First-principles data

Crystal  Symmetry  Theory  Remark  Formation energy per atom [eV per atom]  measured
K4Na4SOSe2  I4mm  MACE-MPA-0 (machine-learned potential)  -  -1.08  -
ordered Mg0.6Zn0.4Se0.4Te0.6  R3m  r2SCAN meta-GGA  -  -0.95  -
magnesium indium chloride MgIn2Cl4  C2/m  r²SCAN+rVV10  -  -1.52  -
RuMo5Al2 intermetallic  P-4m2  r2SCAN meta-GGA  -  -0.25  -
magnesium lead tin selenide Mg2PbSnSe4  Pmm2  DFT-LDA  -  -0.83  -
ordered Si0.5Ge0.5TeI  P-1  BEEF-vdW  -  -0.25  -
Mg3Au2Cu intermetallic  Cmmm  DFT (PBEsol)  -  -0.42  -
Ta2Co3Ni intermetallic  R-3m  mBEEF  -  -0.16  -
disilver trioxide  Fdd2  r2SCAN meta-GGA  doubtful: two programs disagree under PBEsol  -0.05  formation enthalpy 33.9 kJ/mol (298 K)
TaNbSi  Fmmm  DFT-LDA  -  -0.60  -
Sc3Ru2Cu intermetallic  P4/mmm  HSE06 hybrid DFT  doubtful: it includes the strain energy of another functional's geometry  -0.64  -
MoGeC2  P3m1  HSE06 hybrid DFT  -  0.54  -
lithium strontium silver antimonide LiSr2AgSb2  P-6m2  r2SCAN meta-GGA  -  -1.01  -
ordered Mg0.5Zn0.5Se0.5S0.5  Cc  PET-OMat-S (machine-learned potential)  -  -1.04  -
TiCuAl intermetallic  Imma  DFT (PBEsol)  -  -0.33  -
TaMoIr2  Pmmm  DFT (PBEsol)  -  -0.45  -
LaCuIn intermetallic  P6_3/mmc  AM05  -  -0.32  -
SrYRu2Si2  P4mm  DFT (PBEsol)  -  -0.68  -
Mg5ScPd3Zn3  Imm2  HSE06 hybrid DFT  -  -0.51  -
Ag2HgSiTe4  Pmn2_1  DFT-LDA  doubtful: it includes the strain energy of another functional's geometry  -0.05  -
Zn5Ag intermetallic  P4/mmm  HSE06 hybrid DFT  -  0.00  -
LaLuScAu3 intermetallic  I4/mmm  vdW-DF-C09  doubtful: it includes the strain energy of another functional's geometry  -0.79  -
Al5Sn intermetallic  Cmmm  DFT (PBEsol)  -  0.08  -
SrCa2Ga intermetallic  P4/mmm  r2SCAN meta-GGA  -  -0.23  -